First-principles data

- tetragonal TaAg₅Zn₄ (P4/mmm, no. 123): r2SCAN+rVV10 V/N 15.6 A^3/atom
- monoclinic LaAlCl₆ (C2, no. 5), constrained to the YAlCl₆ lattice: PBEsol0 computed E_g^dir 6.556 eV
- tetragonal TiVO₄ (I-4m2, no. 119), biaxially strained by +0.75% in the (001) plane: DFT-PBEsol N(E) within ~0.2 eV of E_F 0.519 states/eV per atom, spin polarisation near the Fermi level 88.49 %, maximum atom-resolved spin moment 0.887 μB, strain energy E_s 1.056 meV per atom, average of the two in-plane principal stresses (tension taken as positive) 2.282 GPa
- rhombohedral Ta₂Cr₃Fe (R-3m, no. 166): MACE-MPA-0 (machine-learned potential) G_VRH 76.46 GPa, Hill Young's modulus E_H 204.9 GPa, elastic constant C11 306.5 GPa, elastic constant C12 161.0 GPa, elastic constant C13 159.6 GPa, elastic constant C33 345.7 GPa
- trigonal Be₃Mg₃SeTe₅ (P3m1, no. 156): DFT-PBEsol harmonic mean of the directional hole effective masses 0.508 m_e, G_VRH 17.47 GPa, Hill Young's modulus E_H 46.62 GPa, elastic constant C11 73.77 GPa, elastic constant C12 31.13 GPa
- tetragonal FeSnAl (I4mm, no. 107): WC (remark: doubtful: it includes the strain energy of another functional's geometry) ΔH_f 0.05 eV/atom
- hexagonal SnSe₂ (P6₃/mmc, no. 194): SevenNet-l3i5 (machine-learned potential) (remark: doubtful: it includes the strain energy of another functional's geometry) ΔH_f -0.11 eV/atom; vs measured: SnSe2 (P-3m1): formation enthalpy = -124.7 kJ/mol (298 K)
- tetragonal SrCaSn₂O₆ (P4/mmm, no. 123): DFT-r2SCAN (remark: doubtful) harmonic mean of the directional hole effective masses 1.046 m_e
- tetragonal KLaNb₂O₆ (I-42m, no. 121): vdW-DF-C09 V/N 12.9 A^3/atom
- triclinic Li₂HAsS₄ (P1, no. 1): DFT (LDA) (remark: doubtful: it includes the strain energy of another functional's geometry) ΔH_f -0.62 eV/atom
- Lu2ZnNi2 (Immm), -1.5% uniaxial strain along [100]: HISS N(E) within ~0.2 eV of E_F 0.441 states/eV per atom, strain energy E_s 1.204 meV per atom, stress along the uniaxial loading direction (positive for tension) -1.473 GPa
- tetragonal Cs₂NaSbClF₅ (I4mm, no. 107): PET-OMat-S+D3(BJ) (machine-learned potential) compression modulus 29 GPa